Task: estimate the transition-state theory on RPBE//r2SCAN+rVV10 result for the etch step (*O)SiF3 + HF(g) + HF(g) → *OH + HF(g) + SiF4(g) (HF breaking the last Si-O back bond, with a second HF as the proton's relay; once the site has reacted with 2 HF) on amorphous SiO2 with 4.1 F per nm² (at the Si that starts bonded to F at 1.56, F at 1.57, F at 1.57 and O at 1.60 Å, whose 1.60 Å bond breaks, 1.45 nm² cell) (remark: r2SCAN+rVV10 missed its lab check on barriers; one patch of a glass that a learned potential made; one site of one small amorphous model; the surface is metastable, as it has a lower form).
Answer: log₁₀ of the surface reaction rate constant k (s⁻¹) from the adsorbed state at 25 °C -22.0, log₁₀ of the surface reaction rate constant k (s⁻¹) from the adsorbed state at 250 °C -8.1 and log₁₀ of the surface reaction rate constant k (s⁻¹) from the adsorbed state at 600 °C -0.7